DFT results

* SnFeNb (space group F-43m, no. 216): DFT-r2SCAN density of states at the Fermi energy 0.34 per eV per atom